1. β-Ga2O3 (C2/m), C on O's site next to interstitial H, on the O site with 3 Ga neighbours at a mean 1.91 Å, net spin 0 μB at charge +3 and 1 μB at charge +2, in a metastable form at charge +3: DD-r2SCAN (remark: it has rearranged away from the named sites; one charge is never the lowest (negative U); such values missed their lab check) Eem for electron capture at q = +3 (vertical, if radiative) 1.43 eV, vertical photoionization energy for electron emission from charge state +2 4.72 eV
2. zinc-blende GaP (F-43m), Pt on Ga's site, net spin 1 μB at charge -2 and 0 μB at charge -3: DD-r2SCAN (remark: such values missed their lab check) Eem for electron capture at q = -2 (vertical, if radiative) 0.09 eV, vertical photoionization energy for electron emission from charge state -3 0.44 eV, Eem^vert (h⁺ capture, initial q = -3) 1.91 eV, vertical photoionization energy for hole emission from charge state -2 2.26 eV
3. c-indium sesquioxide, Os_In, on the In site with 6 O neighbours at a mean 2.18 Å, net spin 3 μB at charge +2 and 2 μB at charge +1: DD-r2SCAN (remark: the host also self-traps holes; such values missed their lab check) Eem^vert (h⁺ capture, initial q = +1) 1.78 eV, vertical photoionization energy for hole emission from charge state +2 3.37 eV
4. monoclinic hafnium dioxide, (Sn_Hf–C_O) defect complex, on the O site with 4 Hf neighbours at a mean 2.20 Å, net spin 1 μB at charge -1 and 0 μB at charge -2: DD-r2SCAN (remark: one charge is never the lowest (negative U); such values missed their lab check) Eem for electron capture at q = -1 (vertical, if radiative) 1.99 eV, vertical photoionization energy for electron emission from charge state -2 4.02 eV
5. alpha-quartz silicon dioxide, (V_O–Mg_Si) defect complex, net spin 0 μB at charge +2 and 1 μB at charge +1, in a metastable form at charge +1: HISS (remark: it has rearranged away from the named sites; a lower electronic state was found; an unsure charge correction; such values missed their lab check) Eem for electron capture at q = +2 (vertical, if radiative) 1.31 eV, vertical photoionization energy for hole emission from charge state +2 7.67 eV
6. monoclinic zirconium oxide (P2_1/c), N_O, on the O site with 3 Zr neighbours at a mean 2.09 Å, net spin 1 μB at charge 0 and 0 μB at charge -1, in a metastable form at charge -1: DFT-HSE06 (remark: one charge is never the lowest (negative U); the host also self-traps holes; such energies were too low in their lab check) Eem^vert (h⁺ capture, initial q = -1) 0.90 eV, vertical photoionization energy for hole emission from charge state 0 3.21 eV
7. rutile titania, Os_Ti, net spin 2 μB at charge +2 and 3 μB at charge +1: DD-r2SCAN (remark: depends on the cell's size; such values missed their lab check) Eem for electron capture at q = +2 (vertical, if radiative) 1.35 eV, vertical photoionization energy for electron emission from charge state +1 2.95 eV
8. cubic BAs (F-43m), Bi on B's site, net spin 1 μB at charge +1 and 0 μB at charge 0: HISS (remark: such values missed their lab check) Eem for electron capture at q = +1 (vertical, if radiative) 0.65 eV, vertical photoionization energy for electron emission from charge state 0 1.05 eV, Eem^vert (h⁺ capture, initial q = 0) 1.10 eV, vertical photoionization energy for hole emission from charge state +1 1.50 eV